Simulation summary

compound  space group  system  theory  remark  result
orthorhombic Sc2BiSbO8(010) slab  Cmmm  6.9 Å film  HSE06 hybrid DFT  -  computed smallest direct gap 2.727 eV
cubic Ru9Zn7Sb8  Fm-3m  Sn-for-Sb substitution (4-fold site), 1 in 8  HSE06 hybrid DFT  -  density of states within about 0.4 eV of the Fermi level 0.525 states/eV per atom
MgScS2  R-3m  neutral Mg vacancy, 28-atom cell  optB86b-vdW  -  density of states within about 0.4 eV of the Fermi level 0.399 states/eV per atom
cubic TiNbWAl(110) slab  F-43m  11.2 Å film  HSE06 hybrid DFT  doubtful: it includes the strain energy of another functional's geometry  surface energy 2.44 J/m2
K2LiNiF6  Fm-3m  Cs substituting for K, 1 in 6  r2SCAN meta-GGA  doubtful: the cell isn't fully relaxed  substitution energy 0.42 eV
hexagonal YPtPdIn  P6_3mc  -  r2SCAN meta-GGA  -  lattice constant a 4.561 Å; lattice constant c 8.965 Å
trigonal Sr3Si5  P31m  As-for-Si substitution (8-fold site), 1 in 15  r2SCAN meta-GGA  -  density of states within about 0.4 eV of the Fermi level 0.319 states/eV per atom
tetragonal GeSi3(110) slab  I-42d  3.9 Å film, hydrogen-capped  LAK  -  ionization energy 5.29 eV
TiV2  -  (10-10) surface slab, about 13 Å thick, with Zn for the outermost V  HSEsol  -  density of states within about 0.2 eV of the Fermi level 0.901 states/eV per atom
Mg8Ni5PdCu2  P2/m  -  EAM (force field)  doubtful: this method may have relaxed the cell to another structure than the given one  energy of mixing from Mg4Pd3Cu and Mg4Ni3Cu in the R-3m structure 0.598 meV/atom
orthorhombic BaGa4O7  Pmn2_1  Pb-for-Ga substitution (site 2 of 2), 1 in 16  GGA-PBEsol  -  substitution energy 3.55 eV
hexagonal MoRuGe(11-20) slab  P-6m2  6.3 Å film  HSEsol+SOC  -  work function 4.66 eV
Cr5Te4Se4  C2/m  Br substituting for Te, 1 in 8  HSE06 hybrid DFT  -  density of states within about 0.4 eV of the Fermi level 0.196 states/eV per atom; spin polarisation near the Fermi level 46.60 %; net spin moment of the cell 29.32 μB; largest spin moment on one atom 3.412 μB
triclinic CuTa2O6(001) slab  P-1  11.9 Å film  HSE06 hybrid DFT  not the ground state  electron affinity 2.69 eV
cubic Ti3ZnN  Pm-3m  -  GGA-PBEsol  -  density of states within about 0.4 eV of the Fermi level 0.696 states/eV per atom
monoclinic MnNiSe2S2  Cm  -  vdW-DF-cx  -  net moment 0.40 μB/atom
tetragonal Ca2Zn4Ga3Al  P-4m2  Cd-for-Zn substitution (site 2 of 3), 1 in 16  PET-MAD-S 1.6 (machine-learned potential)  -  substitution energy 0.27 eV
monoclinic Ba3Ca  C2/m  Hf-for-Ca substitution, 1 in 8  MACE-MPA-0 (machine-learned potential)  -  substitution energy 2.68 eV
tetragonal Mo9PtNiCu  P4mm  W-for-Mo substitution (next to 8 Mo and 4 Ni), 1 in 36  SCAN+rVV10  doubtful: it includes the strain energy of another functional's geometry  substitution energy 0.07 eV
trigonal Zn6SSe2Te3  P3m1  -  PBE0  -  computed widest gap near the Fermi level 2.107 eV; computed gap between filled and empty levels 2.107 eV
trigonal Nb3WMn8  P3m1  -  GGA-PBEsol  -  density of states within about 0.4 eV of the Fermi level 1.420 states/eV per atom
Ta2Co3Au2  R-3m  (0001) surface, 13.3 Å film  GGA-PBEsol  -  density of states within about 0.2 eV of the Fermi level 0.828 states/eV per atom; spin polarisation near the Fermi level -10.30 %; largest spin moment on one atom 0.916 μB
monoclinic Ca4Rh2Zn3(100) slab  C2/m  14.5 Å film  DFT-LDA  doubtful: it includes the strain energy of another functional's geometry  surface energy 0.79 J/m2
monoclinic Sr2Au2Al  C2/m  neutral Al-on-Au antisite (9-fold site), 30-atom cell, from the pure elements  r2SCAN meta-GGA  -  defect formation energy 1.21 eV